DFT results

According to r²SCAN, Ti₃CrS₆ (space group R-3, #148) has a net magnetic moment of 0.00 μB/atom. Experiment gives Ti3CrS6 (phase not stated) a saturation moment per atom of 0.073 μB (saturation moment, per intercalated metal atom).
At the r²SCAN level, CdSbP (space group R3m) shows a ratio of the second-greatest to the greatest of the three principal plasma energies of 0.96, a share of sunlight that a flat surface absorbs of 33 %, a transmittance of daylight through a film 10 nm thick of 20 %, a plasmonic quality −ε1/ε2 at 633 nm of 0.40, a reflectance at 633 nm of 66 % and a contrast of the reflectance between polarisations at 633 nm of 7 points.
At the G0W0 from r²SCAN level, ZrGeSi (space group P-6m2, #187) shows a lifetime of electrons at 2 eV by G0W0 of 5.3 fs, an inelastic mean free path of electrons at 2 eV by G0W0 of 3.4 nm, an inelastic mean free path of electrons at 5 eV by G0W0 of 1.1 nm, a lifetime of holes at 2 eV by G0W0 of 7.8 fs and an inelastic mean free path of holes at 2 eV by G0W0 of 4.3 nm.
At the r²SCAN level, Mg3Au2Hg (space group P4/mmm) shows a shear modulus of 31 GPa and a Young's modulus of 81 GPa.